Calculated properties

hydroxylated α-cristobalite SiO$_{2}$(101) (single silanols, 4.9 OH/nm²), reaction O-AlMeCl* + H2O → O-AlMe(OH)* + HCl (co-reactant's ligand exchange; following O-H* + AlMe2Cl → O-AlMeCl* + CH4; the grafted Al is bonded to one O and one OH of the surface), 1.63 nm² supercell by transition-state theory on HSE06-D3(BJ)//r²SCAN+rVV10 with a CCSD(T) cluster correction (remark: r2SCAN+rVV10 missed its lab check on barriers; a higher saddle may lie on the way) => log10 of the rate constant of crossing the barrier in s⁻¹ (from the adsorbed state, 400 °C) 2.1